DFT results

1. amorphous In2O3, In atom (neighbours O at 2.04, 2.14, 2.18, 2.21 and 2.45 Å; H at 1.87 Å; nearest metal In at 3.27 Å; 1.87 Å from the defect) at an O vacancy holding one H (charge -1; as H on metal; the missing O was bonded to 3 In; nearest metals In at 1.7 Å, In at 1.9 Å, In at 2.2 Å, In at 3.3 Å and In at 3.7 Å): r2SCAN ΔSCF (remark: not checked against measurements; a learned potential made the glass; the structure isn't a minimum in HSE06; it may ionize in a larger cell; metals trap two of the electrons, and in HSE06 such forms are almost never as stable as charge +1; without the cell's charged background, about 0.2 eV higher per unit of positive charge) core-level In 3d binding-energy shift (relative to its element's mean in the defect-free film) -0.42 eV
2. the product complex of the gas-phase ligand exchange WO2(CH3)Cl + Al(CH3)3 → WO2(CH3)2 + Al(CH3)2Cl, singlet: ωB97M-V//ωB97X-D3(BJ) (remark: not checked against measurements) enthalpy at 298 K relative to the separated reactants -173.7 kJ/mol
3. gaseous Ti(SiMe3)(OMe)3, name: trimethoxo(trimethylsilyl)titanium: r2SCAN-D4//ωB97X-D3(BJ) (remark: not checked against measurements) vertical ionization energy 7.19 eV, adiabatic ionization energy (the cation is rearranged) 5.59 eV, adiabatic electron affinity 0.42 eV, anion vertical detachment energy 1.13 eV
4. α-Ga2O3 in R-3c, Mg on Ga's site, charge +1, no free-carrier scattering, 1e20 defects/cm³, averaged over directions: HSE06 (partly with r2SCAN force constants) + T-matrix and Boltzmann transport (remark: the same calculation in r2SCAN missed its lab check on dopants that give free carriers; the defect's scattering is probably a little low) reduction of the lattice thermal conductivity at 300 K 14 %, added thermal resistivity at 300 K 11 m K/kW
5. amorphous In-Zn-O with In:Zn = 1:1, O atom (bonded to 2 In and 2 Zn at 2.00 to 2.13 Å), melt-quench model no. 6, without defects: HSE06 on r2SCAN geometries (remark: such values missed their lab check; a learned potential made the glass) quadrupole coupling C_Q of ¹⁷O 3.56 MHz
6. vacuum-separated Hf0.5Zr0.5O2 (001) slab containing 6 cation planes and constructed from the tetragonal structure (space group P42/nmc), 3.6 x 3.6 x 5.2 Å reference cell for hkl, interleaved Hf and Zr planes, top and bottom surfaces each with 1 HF adsorbed per 26 Å² cell: one-shot HSE06 on r2SCAN+rVV10 orbitals and geometries (remark: not checked against measurements; the film left that phase as it relaxed, and what it became depends on the search; sensitive to the arrangement of H; the k-mesh can miss a band edge) ionisation energy (face with the higher vacuum level) 8.66 eV, ionisation energy (face with the lower vacuum level) 8.52 eV, electron affinity (face with the higher vacuum level) 2.93 eV, electron affinity (face with the lower vacuum level) 2.79 eV
7. trimethylsilylated α-cristobalite SiO2(101) (2.4 OSiMe3/nm², 2.4 OH/nm²), band of the umbrella of CH3 bonded to Si (3 modes per cell) at the reacting site before the step O-H* + HfCl4 → O-HfCl3* + HCl, computational cell 1.6 nm² in area: r2SCAN+rVV10 (remark: such values missed their lab check in r2SCAN+rVV10; one of several forms of this termination) harmonic wavenumber (intensity-weighted mean) 1268 cm-1, harmonic wavenumber with D in place of H 1007 cm-1
8. SiCl4 adsorbed on (100)-oriented, Co/Si-terminated CoSi after prior adsorption of 3.4 PF3 per nm², slab area 1.17 × 10⁻¹⁴ cm² per cell: rev-vdW-DF2 net Bader charge on the adsorbate 0.04 e, work function change on adsorption -0.46 eV, highest harmonic wavenumber of the adsorbate 603 cm-1